First-principles data

Crystal, Space group, System, Method, Remark, ω_max(Γ) [cm-1]
TiNi2, "Cmcm, no. 63", +2% [010] uniaxial strain, SevenNet-0 (machine-learned potential), without LO-TO splitting, 276